amorphous InGaZnO4 of low density (4.75 g/cm³), Zn atom (bonded to 3 O; to 4 O without the defect; 2.64 Å from the defect) at interstitial H (charge -1; as a hydroxyl; nearest metals Zn at 2.6 Å, In at 2.7 Å, Ga at 2.7 Å, Zn at 2.8 Å and Ga at 2.9 Å) by r²SCAN (remark: not checked against measurements; a learned potential made the glass; metals trap two of the electrons, and in HSE06 such forms are almost never as stable as charge +1; includes a lasting rearrangement of the glass; without the cell's charged background, about 0.2 eV higher per unit of positive charge; with the core hole its sign may differ) -> Zn 1s BE shift (initial state only) vs. mean Zn BE of the defect-free film 0.67 eV, initial-state Zn 1s core-level shift (CLS) from the same atom's binding energy in the pristine structure 0.25 eV